DFT results

| compound | space group | case | functional | result |
|---|---|---|---|---|
| wurtzite AlN | P63mc | Fe on Al's site, charge +1, 4 unpaired electrons | HSE06 hybrid DFT | distance from Fe to N (the nearest N) 1.90 Å; stretching force constant between Fe and N (the nearest N) 5.7 eV/Å²; distance from Fe to N (the 2nd to 4th nearest N) 1.91 Å; stretching force constant between Fe and N (the 2nd to 4th nearest N) 9.6 eV/Å² |
| c-boron nitride | - | Fe_B center, uncharged, 5 unpaired e⁻ | DFT (PBEsol) | distance from Fe to N (the 4 nearest N) 1.80 Å; stretching force constant between Fe and N (the 4 nearest N) 22.1 eV/Å² |